one Bi atom on a free-standing 1H-MoS2 sheet missing one complete MoS_6 trigonal prism, at its final position after adsorption
functional: r2SCAN+rVV10
remark: this method missed its lab check
distance from the sheet's mid-plane: 0.00 Å

wurtzite OZn (P63mc, no. 186), Ni_Zn, charge +1, spin 3/2, about C3v symmetry, nucleus: Ni with 4 O at 1.86 to 1.87 Å, part of the defect and with the most spin
functional: hybrid DFT (HSE06)
remark: not checked against measurements
nickel-61 quadrupolar coupling constant CQ: -2.39 MHz
nuclear quadrupole coupling asymmetry η: 0.00

hydroxylated monoclinic HfO2(-111), with 2.3 terminal OH and 2.3 bridging OH per nm², C atom (bonded to 3 H and C) of intact adsorbed HexSH, coverage 0.76 per nm²
functional: HSE06 ΔSCF on r2SCAN+rVV10 geometries
remark: its lab check passed, but had no case like this
carbon 1s ionisation energy referred to the adsorbate-free surface's vacuum level after calibration against a single measured line: 289.70 eV

gas-phase ion-pair formation e⁻ + GaMe(OH) → Ga(OH)⁺ + CH3⁻ + e⁻
functional: ωB97M-V//ωB97X-D3(BJ)
remark: not checked against measurements
thermochemical threshold at 0 K: 10.43 eV

diffusion of the Cu self-interstitial along the (112)[1-10] symmetric tilt grain boundary in θ-CuAl2
functional: RPBE
remark: not checked against measurements; may depend on the cell's width
migration energy along [1-10]: 1.10 eV
migration energy along [11-1]: 1.10 eV
minimum migration barrier over directions, relative to the bulk value: 0.50 eV
migration barrier in the easiest direction minus the bulk's, plus the segregation energy: -0.57 eV

InGaZnO4 in the amorphous phase, O atom (bonded to 2 In and 1 Ga; 2.75 Å from the defect) at interstitial H (charge +1; as a hydroxyl; nearest metals In at 2.6 Å, In at 2.6 Å, In at 2.8 Å, Ga at 3.3 Å and In at 3.3 Å)
functional: DFT (r2SCAN)
remark: such values missed their lab check; a learned potential made the glass; the sign means little, as η is near 1
¹⁷O quadrupolar coupling constant C_Q: 3.72 MHz
asymmetry parameter of the nuclear quadrupole interaction: 0.95

amorphous indium gallium zinc oxide with an atomic ratio of In:Ga:Zn = 2:1:2, In atom (bonded to 5 O; 3.98 Å from the defect) at an O vacancy (charge 0; the missing O was bonded to 3 In; nearest metals In at 1.8 Å, In at 1.9 Å, In at 2.5 Å, In at 3.2 Å and Zn at 3.5 Å)
functional: LAK on r2SCAN geometries
remark: such values missed their lab check, which had only other elements; a learned potential made the glass
quadrupole coupling constant C_Q of ¹¹⁵In: -259 MHz

vacancy-compensated antipolar Pbca-HfO2 (3.12 cation% La, 3.12 cation% Sc, 1.56% of O sites vacant), stress-free, Hf30LaScO63 SQS supercell, one configuration
functional: HSE06 on r2SCAN+rVV10 geometries
remark: not checked against measurements
highest occupied level relative to that of the polar Pca2_1 phase, aligned at the anions: -0.08 eV
lowest unoccupied level relative to that of the polar Pca21 phase, aligned at the anions: 0.13 eV

elementary step CHCHCHCHCH* + * → CHCHCCHCH* + H* on Mo(110)
functional: r2SCAN+rVV10//rev-vdW-DF2
remark: the same calculation in rev-vdW-DF2 missed its lab check
reaction barrier measured from the adsorbed reactant: 0.40 eV

V_O near the interfaces of a HfO2/SiO2 bilayer on Si(001), in a-HfO2, 3.5 Å from interface 2, the first SiO2–HfO2 interface, 3-fold Hf-coordinated site
functional: DFT (r2SCAN)
remark: one site in one model; one charge is only metastable; the defect moves or rebonds away from this site; a nearby site is lower; a lower state of another sort isn't counted; a lower structure may be missing; the same calculation in HSE06 missed its lab check
energy of the +2/+1 charge transition level above the valence-band maximum of silicon: 2.15 eV

Pca2₁ HfO2 with Al on 6.25% and Ta on 6.25% of the cation sites, zero stress, one Hf28Al2Ta2O64 SQS supercell, coherent switching path through the t-phase
functional: HSE06 on r2SCAN+rVV10 geometries
remark: the tetragonal structure is distorted
computed bandgap energy (at the transition state): 5.5 eV

TiN(100) (bare) versus OH-terminated a-SiO2 at 4.1 per nm², initial uptake of RuO4 after the inhibitor acetylacetone (enol) (100 Pa; a full layer wherever it stays), at 10 Pa precursor
functional: transition-state theory on optB88-vdW//r2SCAN+rVV10 (no better than guessing on published processes)
remark: r2SCAN+rVV10 missed its lab check on sticking probabilities; first steps on ideal surfaces, not a film's selectivity; one patch of a glass that a learned potential made; the limits are for a further step that takes 1 s or no time; the slab has a lower form; this approach missed its lab check on selectivity; uptake on TiN(100) is rough
lower limit of lg(r_TiN(100)/r_SiO2) at 150 °C: 10.1
lower limit of lg(r_TiN(100)/r_SiO2) at 250 °C: 8.8
lower limit of lg(r_TiN(100)/r_SiO2) at 350 °C: 7.7
upper-bound log10 uptake-rate ratio TiN(100)/SiO2 at 150 °C: 22.2
upper-bound log10 uptake-rate ratio TiN(100)/SiO2 at 250 °C: 20.8
upper-bound log10 uptake-rate ratio TiN(100)/SiO2 at 350 °C: 19.7

C (P63/mmc), cleavage on the (0001) plane, graphitic structure, cut between atomic planes 3.33 Å apart
functional: rev-vdW-DF2 on rescaled r2SCAN+rVV10 geometries
remark: not checked against measurements
relaxed cleavage energy (sum over both faces, 1×1 cell): 0.382 J/m^2
unrelaxed cleavage energy (total for both faces): 0.382 J/m^2
ideal cleavage strength (rigid separation, estimated at the r2SCAN+rVV10 peak-stress opening): 2.29 GPa

Ca and Ta co-doped wurtzite GaN (33.3% and 16.7% of cation sites, respectively), zero stress, one Ga24Ca16Ta8N48 special quasirandom structure (SQS), single-domain
functional: DFT (LDA)
remark: the same calculation in r2SCAN+rVV10 missed its lab check; uncertain, as one strain is very soft
piezoelectric strain constant d31: -10.3 pm/V
piezoelectric strain constant d15: -7.0 pm/V

the gas-phase ion-pair formation e⁻ + RuO2Cl2 → RuOCl2⁺ + O⁻ + e⁻
functional: PBE0-D3(BJ)//ωB97X-D3(BJ)
remark: not checked against measurements
thermochemical threshold at 0 K: 11.99 eV

gas-phase reaction CH2CHCHCH2 → CH2CHCCH + H2
functional: PBE0-D3(BJ)
remark: not checked against measurements
ΔH_298K of reaction: 202.5 kJ/mol
ΔS_rxn (298 K, 1 bar): 131 J/(mol K)